Within r²SCAN, a MnPtAl(11-20) slab (#194) is found to have a surface energy of 1.77 J/m².

Within r²SCAN+rVV10, Rb2Sb4S7 (P-1) is found to have a density of 3.72 g/cm³, an energy above competing phases of 14 meV/atom and a cohesive energy of 3.30 eV/atom.

Within r²SCAN+rVV10, Magnéli phase V5O9 is found to have a largest atomic moment of 1.28 μB, a magnetisation of 0.59 T and a lead of parallel spins over the best other order of 18 meV per magnetic atom.

Within r²SCAN, FePd15Sn4 (#123) is found to have a formation energy of -0.42 eV per atom.